crystal  space group  case  method  remark  substitution energy [eV]
TiVWMn  F-43m  Li substituting for Mn, 1 in 8  r²SCAN  -  1.97
rhombohedral KLa2TaO6  R3, no. 146  point defect Ba_K, 1/4 substitution  LDA  doubtful: it includes the strain energy of another functional's geometry  -0.74
ScTiNi4Al2  P4/mmm  In substituting for Al (14-fold site), 1 in 8  PBEsol  -  0.60
monoclinic SrAgO2  C2/m, no. 12  point defect Au_Ag (10-fold site), 1/6 substitution  HSE06  doubtful: it includes the strain energy of another functional's geometry  0.09
orthorhombic La2Rh5B4  Fmmm, no. 69  point defect Au_Rh (site 1 of 3), 1/15 substitution  MS0  doubtful: it includes the strain energy of another functional's geometry  1.72
hexagonal Ti2ZnN  P6_3/mmc, no. 194  point defect S_N, 1/8 substitution  SG4  doubtful: it includes the strain energy of another functional's geometry  2.46
RbAgHgSe2  C2/m  Ni substituting for Ag, 1 in 6  HSE06  doubtful: it includes the strain energy of another functional's geometry  -0.08
V8Zn  I4/mmm  Cr substituting for V (next to 12 V and 2 Zn), 1 in 24  MACE-MPA-0 (machine-learned potential)  -  0.00